Calculated properties

Task: estimate the r²SCAN result for LiTi2N3 [Immm].
Answer: atomic volume 9.3 A^3/atom